r2SCAN+rVV10 gives MoO2Cl2 adsorbed on GaAs(100)-(2×2), ending in As dimers with one H each (coverage 0.78 per nm², intact) a d_min(Mo_ads-As_surf) of 2.69 angstrom, a largest change in d(Mo–Cl) from the free to the adsorbed molecule of 0.171 angstrom and a largest change in d(Mo–O) from the free to the adsorbed molecule of 0.016 angstrom.